{"formula": "Cu2GaBSe4", "sg": "I-4", "case": "(121) surface", "xc": "r2SCAN", "remark": "may be polar", "surface energy γ [J/m²]": 0.56}